{"compound": "Ga₄PN₂As", "space_group": "Amm2, no. 38", "method": "PBEsol", "energy of mixing from Ga4P3As and Ga4N3As in the Amm2 structure [meV/atom]": 75.18}